{"compound": "FePt", "space_group": "No. 221", "method": "PET-OMat-S (machine-learned potential)", "remark": "not the ground state; without LO-TO splitting", "highest phonon wavenumber at q = 0 (without LO–TO splitting) [cm^-1]": 175}
{"compound": "SrCa2F6", "space_group": "P-3m1", "method": "PET-MAD-S 1.6 (machine-learned potential)", "lowest Γ-point phonon frequency excluding acoustic modes (imaginary reported as negative) [cm^-1]": 94.44}
{"compound": "MoZr2HfO8", "space_group": "No. 115", "method": "LDA", "maximum site-projected spin moment [μ_B]": 0.001}
{"compound": "Al4Ga3InN8", "space_group": "No. 8", "method": "GGA-PBEsol", "formation energy from the elements [eV atom⁻¹]": -0.96}
{"compound": "AlFeMg3O6", "space_group": "No. 160", "method": "PBE+U", "maximum site-projected spin moment [μ_B]": 4.310}
{"compound": "GaIn4Sb5", "space_group": "No. 8", "system": "+1.2% biaxial strain in the (001) plane", "method": "SevenNet-l3i5 (machine-learned potential)", "elastic strain energy [meV/atom]": 1.577, "mean in-plane stress σ∥ (positive = tensile) [GPa]": 0.597}
{"compound": "MoTa4C5", "space_group": "No. 166", "system": "+0.75% biaxial strain in the (10-10) plane", "method": "CHGNet 0.3.0 (machine-learned potential)", "elastic strain energy [meV/atom]": 0.947, "mean in-plane stress σ∥ (positive = tensile) [GPa]": 1.726}
{"compound": "AlGa2InP4", "space_group": "No. 38", "system": "-3% biaxial strain in the (100) plane", "method": "GGA-PBEsol", "first-shell Al bond distance (max.) [Å]": 2.392, "εzz (z normal to the (100) plane) [%]": 2.139}